DFT results

rev-vdW-DF2 gives subsurface B_i in WSi2(112) (tetragonal, Si termination) (1.2 B/nm², most stable site at depth ≤ 2.15 Å) a height of B above the clean surface's top atoms of -1.01 Å, a distance from B to the nearest Si of 2.01 Å, a distance from B to the nearest W of 2.44 Å and a Bader charge of B of -1.57 e. rev-vdW-DF2 gives an interstitial boron impurity just beneath the (100) face of copper (B in its lowest-energy position at 2.15–4.3 Å depth, 1.7 atoms nm⁻²) a height of B above the clean surface's top atoms of -3.45 Å, a distance from B to the nearest Cu of 1.95 Å and a Bader charge of B of -0.15 e.